Calculated properties

| Crystal | System | Theory | Remark | Quadrupole coupling C_Q of ¹¹⁵In [MHz] |
|---|---|---|---|---|
| a-InGaZnO (In:Ga:Zn = 3:1:1) | In atom (bonded to 5 O; to 6 O without the defect; 2.68 Å from the defect) at an O vacancy (charge +2; the missing O was bonded to 2 In and 2 Zn; nearest metals Zn at 2.2 Å, In at 2.5 Å, Zn at 2.6 Å, In at 2.7 Å and Zn at 3.6 Å) | HSE06 on r2SCAN geometries | such values missed their lab check, which had only other elements; a learned potential made the glass | 180 |